Compound  Symmetry  System  Theory  Result
Sn4Ge7Si  P3m1  under biaxial strain of +0.8% in the (0001) plane  GGA-PBE  density of states within about 0.4 eV of the Fermi energy 0.127 states/eV per atom
rhodium boride (Rh5B4)  P63/mmc  -  GGA-PBEsol  formation energy from the elements -0.40 eV atom⁻¹
Sn6SiO8  P63mc  -1% uniaxial strain along [0001]  HSE06@PBE  computed bandgap 2.58 eV
YNbCS  R3m  under 3 GPa  GGA-PBE  density of states within about 0.2 eV of the Fermi energy 0.272 states/eV per atom; average Fermi velocity 3.254 10⁵ m/s